DFT (PBE) run on InGa₃Al₂N₆ in No. 156, +2.4% biaxial strain in the (0001) plane finished: hole effective mass m_h* harmonically averaged over directions = 0.616 m_0, strain energy = 14.68 meV/atom, average in-plane normal stress (+ tensile, − compressive) = 7.885 GPa